Calculated properties

compound & symmetry & case & theory & remark & result \\
\hline
rhombohedral GaAlO3 & R3m & at 0.5 GPa & r²SCAN+D3(BJ) & doubtful: it relaxed to a cell whose proportions differ from the given one's by over 8%; without LO-TO splitting & ω_max(Γ) 789 cm-1 \\
Sr4CdHgAs4 & Cm & - & PET-OMat-S (machine-learned potential) & - & min. optical phonon freq. at Γ (imag. as negative) 44.75 cm-1 \\
cubic FeIr7 & Fm-3m & at 10 GPa & PBEsol & not the ground state & V/N 13 Å3/atom \\
cubic Pd3Cu & Pm-3m & - & r2SCAN & - & min. optical phonon freq. at Γ (imag. as negative) 147.0 cm-1; electron-phonon coupling parameter 0.301; average distance an electron travels between collisions at 300 K 17.28 nm \\